Computed values

| Crystal | Space group | Case | Theory | Remark | Result |
|---|---|---|---|---|---|
| barium aluminum gallium silicide BaAlGa2Si | #107 | - | MS2 | - | density of states within about 0.4 eV of the Fermi level 0.275 states/eV per atom |
| Pt5Ni | Amm2 | - | PBEsol | - | density of states within about 0.4 eV of the Fermi level 1.669 states/eV per atom; spin polarisation near the Fermi level -19.40 %; largest spin moment on one atom 0.760 μB |
| TaV5Sn6 | Immm | - | GAM | - | density of states within about 0.4 eV of the Fermi level 0.798 states/eV per atom |
| Hf3Pd3Cu2AuIn3 | #44 | - | vdW-DF2 | - | density of states within about 0.4 eV of the Fermi level 0.467 states/eV per atom |
| intermetallic HgAl2 | #225 | - | WC | - | density of states within about 0.4 eV of the Fermi level 0.253 states/eV per atom |
| intermetallic CuAl | #221 | - | HSE06 | - | density of states within about 0.4 eV of the Fermi level 0.282 states/eV per atom; highest zone-centre vibration of the computed cell 308.4 cm⁻¹ |
| intermetallic Hf2MoPt | #123 | - | HISS | - | density of states within about 0.4 eV of the Fermi level 0.482 states/eV per atom |
| intermetallic Sc6Pt4AlGa | #12 | - | r2SCAN | - | density of states within about 0.4 eV of the Fermi level 0.549 states/eV per atom; highest zone-centre vibration of the computed cell 381.5 cm⁻¹; energy of mixing from Sc3Pt2Al and Sc3Pt2Ga in the Immm structure 0.925 meV/atom |
| intermetallic Ni5AuSn6 | #148 | at 8 GPa | r²SCAN+rVV10+SOC | - | density of states within about 0.4 eV of the Fermi level 0.415 states/eV per atom |
| yttrium manganese zinc carbide Y2MnZnC | #123 | - | PBEsol | - | density of states within about 0.4 eV of the Fermi level 0.774 states/eV per atom; spin polarisation near the Fermi level -43.76 %; largest spin moment on one atom 1.017 μB |
| bismuth gallium oxide Bi3GaO | #221 | - | PBEsol | - | density of states within about 0.4 eV of the Fermi level 0.708 states/eV per atom; highest zone-centre vibration of the computed cell 256.1 cm⁻¹ |
| AgHgSc2Au4Si4 | #44 | - | HSE03 | - | density of states within about 0.4 eV of the Fermi level 0.276 states/eV per atom; energy of mixing from HgScAu2Si2 and AgScAu2Si2 in the P-6m2 structure 11.05 meV/atom |
| B7NSb6 | I-4m2 | - | r²SCAN+D3(BJ) | - | density of states within about 0.4 eV of the Fermi level 0.058 states/eV per atom |
| La2NiZnB | P4/mmm | - | LDA | - | density of states within about 0.4 eV of the Fermi level 0.812 states/eV per atom |
| MoSi5Sn6 | #156 | - | PBEsol+SOC | - | density of states within about 0.4 eV of the Fermi level 0.265 states/eV per atom; largest spin moment on one atom 1.839 μB; largest orbital moment on one atom, in size 0.038 μB |
| scandium gallium silicide Sc3GaSi2 | #71 | - | r²SCAN+D3(BJ)-ATM | - | density of states within about 0.4 eV of the Fermi level 0.487 states/eV per atom |
| Heusler TiFe2Sn | - | - | PBEsol | - | density of states within about 0.4 eV of the Fermi level 0.516 states/eV per atom |
| zirconium platinum silicide ZrPt6Si4 | #187 | - | WC | doubtful: the average over energy may be far from the value at the Fermi level itself, and can even change the other way | density of states within about 0.4 eV of the Fermi level 0.350 states/eV per atom |
| intermetallic Ba2Ca6ZnAg3 | #107 | - | HISS | - | density of states within about 0.4 eV of the Fermi level 0.727 states/eV per atom; energy of mixing from BaCa3Zn2 and BaCa3Ag2 in the P4mm structure 2.373 meV/atom |
| tantalum niobium selenide TaNb3Se8 | #160 | - | HSE06+D3(BJ) | - | density of states within about 0.4 eV of the Fermi level 0.531 states/eV per atom; highest zone-centre vibration of the computed cell 298.3 cm⁻¹ |
| HfAsBi | #129 | - | optB88-vdW | doubtful | density of states within about 0.4 eV of the Fermi level 0.237 states/eV per atom |
| intermetallic TaNbW10 | #2 | - | HISS | - | density of states within about 0.4 eV of the Fermi level 0.252 states/eV per atom |
| Ca2LaAl9 | R-3m | - | LDA | - | density of states within about 0.4 eV of the Fermi level 0.456 states/eV per atom |
| intermetallic TaNbCo4Al6 | #139 | +0.5% biaxial strain in the (100) plane | HSE06 | - | density of states within about 0.4 eV of the Fermi level 0.315 states/eV per atom; energy relative to the unstrained cell 0.605 meV/atom; mean in-plane stress, positive in tension 1.555 GPa |
| intermetallic PdPtNi8 | #83 | - | PBEsol+SOC | - | density of states within about 0.4 eV of the Fermi level 1.518 states/eV per atom; largest spin moment on one atom 0.662 μB; largest orbital moment on one atom, in size 0.105 μB |
| intermetallic IrRh | #166 | - | r²SCAN+SOC | - | density of states within about 0.4 eV of the Fermi level 1.127 states/eV per atom |
| hafnium niobium ruthenium nitride HfNb3Ru2N6 | #156 | - | r²SCAN+SOC | - | density of states within about 0.4 eV of the Fermi level 0.529 states/eV per atom |
| Ti2Nb2SeS | Imma | +2.25% shear strain between [010] and [001] | r²SCAN+D3(BJ) | - | density of states within about 0.4 eV of the Fermi level 0.589 states/eV per atom; energy relative to the unstrained cell 1.011 meV/atom; shear stress 0.834 GPa |
| D019 MoIr3 | - | - | SOGGA11 | - | density of states within about 0.4 eV of the Fermi level 0.653 states/eV per atom |
| barium rhodium gallium arsenide BaRh2GaAs | #107 | - | HSE06 | - | density of states within about 0.4 eV of the Fermi level 0.228 states/eV per atom |
| lanthanum tin lead oxide La4SnPb3O4 | #107 | - | HSE12s+SOC | doubtful | density of states within about 0.4 eV of the Fermi level 0.218 states/eV per atom |
| In4Al2NSb5 | Pm | - | PBEsol | - | density of states within about 0.4 eV of the Fermi level 0.177 states/eV per atom; shear modulus (Hill average) 20.26 GPa; Young's modulus (Hill average) 53.68 GPa; Poisson's ratio (Hill average) 0.325; longitudinal speed of sound in a polycrystal 3.784 km/s; transverse speed of sound in a polycrystal 1.928 km/s |